DFT results

| compound | case | method | remark | result |
|---|---|---|---|---|
| non-crystalline In–Ga–Zn oxide with [In]:[Ga]:[Zn] = 3:2:1 | O atom (bonded to 1 In, 1 Ga and 1 Zn; 3.63 Å from the defect) at an O vacancy holding one H (charge -1; as H on metal; the missing O was bonded to 2 In and 1 Zn; nearest metals In at 2.0 Å, Zn at 2.3 Å, In at 2.5 Å, Ga at 2.8 Å and Ga at 3.4 Å) | DFT-r2SCAN | such values missed their lab check; a learned potential made the glass; it may ionize in a larger cell; metals trap two of the electrons, and in HSE06 such forms are almost never as stable as charge +1; the sign means little, as η is near 1 | electric quadrupole coupling constant C_Q of the O-17 nucleus 3.48 MHz; electric field gradient asymmetry parameter 0.92 |
| monoclinic HfO2 | fluorine dopant on an oxygen site complexed with a hydrogen interstitial defect (F_O–H_i), on the O site with 3 Hf neighbours at a mean 2.08 Å, net spin 0 μB at charge +2 and 1 μB at charge +1 | HISS | one charge is never the lowest (negative U); the pair isn't bound at some charges; the host also self-traps holes; such values missed their lab check | vertical luminescence energy for valence-band hole capture, initial defect charge +1 4.92 eV |
| aqueous cleavage of the Si-B bond of Si(OH)3-BH3⁻ (a cluster model of boron-doped silicon) by water | 3 further explicit waters, in pure water, direct path with no adduct | PBE0-D3(BJ)/SMD//B3LYP-D4 | this method missed its lab check; the change with temperature is unreliable | log10 of the Eyring rate constant per bond (s⁻¹) in pure water at 80 °C -7.0; log10 of the Eyring rate constant per bond (s⁻¹) in pure water at 160 °C -5.0 |
| Be/Ge co-substituted wurtzite AlN with cation-site fractions of 16.7% Be and 16.7% Ge | stress-free, one quasi-random Al32Be8Ge8N48 cell, single domain | r2SCAN+rVV10 | not checked against measurements | elastic tensor component C11 395 GPa; elastic tensor component C12 128 GPa; elastic tensor component C13 99 GPa; elastic tensor component C33 389 GPa; elastic tensor component C44 118 GPa |
| Ca/F co-substituted anatase TiO2 with 1 Ca on the Ti sublattice and 2 F on the O sublattice per 8 f.u. | lowest arrangement found, stress-free, space group P-42m, the ideal anatase cell's axes a ≤ b | DFT-PBEsol | the same calculation in r2SCAN+rVV10 missed its lab check | wavenumber of the soft transverse optical phonon polarised along a 183 cm-1; frequency of the soft mode polarized along b 183 cm-1; soft-mode frequency along the c axis 252 cm-1; soft-mode fraction of the ionic dielectric constant along a 0.22; soft-mode dielectric strength normalised to the sum over all polar phonons (E ∥ b) 0.22; soft-mode fraction of the ionic dielectric tensor component ε_ion,cc 0.16 |
| B at the Mo(110)/β-Si3N4(0001) coincidence interface | most stable interstitial site, one solute atom per 1.05 nm², matched at 15:2 surface cells, rotated by 19.5°, Si3N4 strained by 3.6% and 1.5% | DFT-r2SCAN | not checked against measurements; an idealized interface, with no sites tried inside the Si3N4 | segregation energy with respect to the interstitial solute in bulk Mo (negative if bound) -1.54 eV |
| gas-phase SiHI fragmenting into SiI and atomic hydrogen | - | r2SCAN-D4//ωB97X-D3(BJ) | not checked against measurements | bond dissociation energy at 0 K 2.91 eV |
| bare Si(001)-2×1 | band of the rock of PH2 bonded to Si (one mode per cell) at the reacting site after the step PH3(g) → PH2* + H* (at the two atoms of one dimer (bare Si and bare C)), 2.4 nm² cell | r2SCAN+rVV10 | not checked against measurements; this method's intensities are noisy on Si and Ge, and weak ones by twofold or more; the product may have lower forms | IR intensity per cell with the field normal to the surface 0.3 km/mol |